Calculated properties

At the r2SCAN+rVV10 level, As24 Cd16 P8 Sn15 V1 [P1] shows a density of 5.45 g/cm³, an energy above competing phases of 31 meV/atom and a cohesive energy of 2.98 eV/atom.
At the r²SCAN level, Ag4 Pd2 Zn1 [I4/mmm] shows an energy of formation of -0.22 eV/atom.
According to r²SCAN, Co1 Ga1 O6 Sr3 [R-3c] (without spin polarization) has a density of 5.83 g/cm³ and a cohesive energy of 5.21 eV/atom.
According to r²SCAN, P1 Sc1 Ti1 [Pnma] has a density of 4.11 g/cm³, an energy above competing phases of 24 meV/atom, a cohesive energy of 5.25 eV/atom and a states at Fermi level of 0.46 per eV per atom.